compound & symmetry & method & volume [Å³/atom] \\
\hline
ordered Hf$_{0.25}$Zr$_{0.5}$Ti$_{0.25}$O$_{2}$ & R-3m & PBEsol & 10 \\